{"compound": "MgBe2H6", "space_group": "C222", "method": "DFT (PBEsol)", "formation energy per atom [eV atom⁻¹]": -0.04}
{"compound": "CoSe (cobalt(II) selenide)", "space_group": "#194", "system": "uniaxially strained by +1.5% along [0001], zero transverse strain", "method": "DFT (PBEsol)", "density of electronic states g(E) within roughly 0.2 eV on either side of the Fermi level [states/eV per atom]": 0.954, "E_strained − E_unstrained [meV per atom]": 2.355, "σ_uniaxial (tensile > 0) [GPa]": 3.684}